crystal; system; theory; remark; activation barrier [eV]; reverse barrier [eV]
otherwise clean Si(001)-2×1 with an in-plane strain of −3.0%; "reaction SiH2Cl* → SiHCl* + H* (decomposition of an adsorbed fragment; the group's H moves to a surface Si atom that is two bonds from its site, and its Si atom bonds to a surface Si atom that is two bonds from its site) at the two atoms of one dimer (Si-SiH2Cl and Si-Cl), 2.22 nm² simulation cell"; rev-vdW-DF2//r²SCAN+rVV10; "r2SCAN+rVV10 missed its lab check on barriers; a state with two lone dangling bonds may have a lower, spin-polarized form; the saddle may be that of another motion"; 1.03; 1.43